Ta2NbC2N (Cm)
functional: DFT (PBEsol)
B0: 317 GPa

calcium scandium selenide (CaScSe2) (R-3m)
functional: DFT (PBEsol)
B0: 69 GPa

δ-hafnium(III) nitride
functional: PET-OMAD-S (machine-learned potential)
B0: 264 GPa
experiment: bulk modulus 306 GPa (rock salt)

Lu-Cu-Al compound Lu2CuAl3 (Cm)
functional: hybrid DFT (HSE06)
B0: 83 GPa